Calculated properties

TaON (space group P21/c) by a learned potential, quasi-harmonic to first order, on a structure that the potential relaxed and DFT didn't => α_L (directional avg., 300 K, ML potential) 4.0 ppm/°C, MLIP-predicted mean CLTE, 300 K to 1000 K 5.1 ppm/°C, MLIP-predicted mode-averaged Gruneisen parameter at T = 300 K 1.26, thermal pressure coefficient αK_T at 300 K (MLIP) 3.45 MPa/K
Sc₉W₁₁Ge₄Si₁₂ (space group Pm) by a learned potential, quasi-harmonic to first order, on a structure that the potential relaxed and DFT didn't => α_L (directional avg., 300 K, ML potential) 6.8 ppm/°C, MLIP-predicted mean CLTE, 300 K to 1000 K 7.4 ppm/°C, MLIP-predicted mode-averaged Gruneisen parameter at T = 300 K 1.56, thermal pressure coefficient αK_T at 300 K (MLIP) 3.60 MPa/K
LaBO₃ (space group P2₁/m) by a learned potential, quasi-harmonic to first order, on a structure that the potential relaxed and DFT didn't => α_L (directional avg., 300 K, ML potential) 11.1 ppm/°C, MLIP-predicted mean CLTE, 300 K to 1000 K 12.2 ppm/°C, MLIP-predicted mode-averaged Gruneisen parameter at T = 300 K 1.57, thermal pressure coefficient αK_T at 300 K (MLIP) 3.39 MPa/K
LuMnCo₂ (space group Fm3̄m) by a learned potential, quasi-harmonic to first order, on a structure that the potential relaxed and DFT didn't => α_L (directional avg., 300 K, ML potential) 15.4 ppm/°C, MLIP-predicted mean CLTE, 300 K to 1000 K 15.9 ppm/°C, MLIP-predicted mode-averaged Gruneisen parameter at T = 300 K 1.81, thermal pressure coefficient αK_T at 300 K (MLIP) 4.90 MPa/K, axial thermal expansivity along a at T = 300 K using a machine-learned force field 15.4 ppm/°C, coefficient of thermal expansion in the b direction at 300 K calculated with a machine learning interatomic potential 15.4 ppm/°C
Cs₂PbZnF₆ (space group Fm3̄m) by a learned potential, quasi-harmonic to first order, on a structure that the potential relaxed and DFT didn't => α_L (directional avg., 300 K, ML potential) 17.1 ppm/°C, MLIP-predicted mean CLTE, 300 K to 1000 K 18.1 ppm/°C, MLIP-predicted mode-averaged Gruneisen parameter at T = 300 K 1.48, thermal pressure coefficient αK_T at 300 K (MLIP) 3.20 MPa/K, axial thermal expansivity along a at T = 300 K using a machine-learned force field 17.1 ppm/°C, coefficient of thermal expansion in the b direction at 300 K calculated with a machine learning interatomic potential 17.1 ppm/°C
PmPd₄Ag (space group F4̄3m) by a learned potential, quasi-harmonic to first order, on a structure that the potential relaxed and DFT didn't => α_L (directional avg., 300 K, ML potential) 11.7 ppm/°C, MLIP-predicted mean CLTE, 300 K to 1000 K 12.0 ppm/°C, MLIP-predicted mode-averaged Gruneisen parameter at T = 300 K 2.16, thermal pressure coefficient αK_T at 300 K (MLIP) 4.93 MPa/K, axial thermal expansivity along a at T = 300 K using a machine-learned force field 11.7 ppm/°C, coefficient of thermal expansion in the b direction at 300 K calculated with a machine learning interatomic potential 11.7 ppm/°C
CuZn₁₀Mn₁₃Te₂₄ (space group C222) by a learned potential, quasi-harmonic to first order, on a structure that the potential relaxed and DFT didn't => α_L (directional avg., 300 K, ML potential) 5.6 ppm/°C, MLIP-predicted mean CLTE, 300 K to 1000 K 6.0 ppm/°C, MLIP-predicted mode-averaged Gruneisen parameter at T = 300 K 0.58, thermal pressure coefficient αK_T at 300 K (MLIP) 0.76 MPa/K, axial thermal expansivity along a at T = 300 K using a machine-learned force field 4.1 ppm/°C, coefficient of thermal expansion in the b direction at 300 K calculated with a machine learning interatomic potential 6.2 ppm/°C
CaOs6Si4 (space group P-6m2) by a learned potential, quasi-harmonic to first order, on a structure that the potential relaxed and DFT didn't => α_L (directional avg., 300 K, ML potential) 6.1 ppm/°C, MLIP-predicted mean CLTE, 300 K to 1000 K 6.6 ppm/°C, MLIP-predicted mode-averaged Gruneisen parameter at T = 300 K 1.71, thermal pressure coefficient αK_T at 300 K (MLIP) 4.33 MPa/K, axial thermal expansivity along a at T = 300 K using a machine-learned force field 15.6 ppm/°C, coefficient of thermal expansion in the b direction at 300 K calculated with a machine learning interatomic potential 15.6 ppm/°C
CaMgNi4 (space group F-43m) by a learned potential, quasi-harmonic to first order, on a structure that the potential relaxed and DFT didn't => α_L (directional avg., 300 K, ML potential) 13.5 ppm/°C, MLIP-predicted mean CLTE, 300 K to 1000 K 14.3 ppm/°C, MLIP-predicted mode-averaged Gruneisen parameter at T = 300 K 1.55, thermal pressure coefficient αK_T at 300 K (MLIP) 4.18 MPa/K, axial thermal expansivity along a at T = 300 K using a machine-learned force field 13.5 ppm/°C, coefficient of thermal expansion in the b direction at 300 K calculated with a machine learning interatomic potential 13.5 ppm/°C
Ca₄Al₆O₁₂Te (space group I4̄3m) by a learned potential, quasi-harmonic to first order, on a structure that the potential relaxed and DFT didn't => α_L (directional avg., 300 K, ML potential) -0.6 ppm/°C, MLIP-predicted mean CLTE, 300 K to 1000 K 0.8 ppm/°C, MLIP-predicted mode-averaged Gruneisen parameter at T = 300 K -0.090, thermal pressure coefficient αK_T at 300 K (MLIP) -0.16 MPa/K, axial thermal expansivity along a at T = 300 K using a machine-learned force field -0.6 ppm/°C, coefficient of thermal expansion in the b direction at 300 K calculated with a machine learning interatomic potential -0.6 ppm/°C
VSi₂ (space group P6₂22) by a learned potential, quasi-harmonic to first order, on a structure that the potential relaxed and DFT didn't => α_L (directional avg., 300 K, ML potential) 8.3 ppm/°C, MLIP-predicted mean CLTE, 300 K to 1000 K 9.4 ppm/°C, MLIP-predicted mode-averaged Gruneisen parameter at T = 300 K 1.57, thermal pressure coefficient αK_T at 300 K (MLIP) 4.29 MPa/K, axial thermal expansivity along a at T = 300 K using a machine-learned force field 8.8 ppm/°C, coefficient of thermal expansion in the b direction at 300 K calculated with a machine learning interatomic potential 8.8 ppm/°C; vs measured: linear thermal expansion coefficient 11.2 10⁻⁶/K (C40)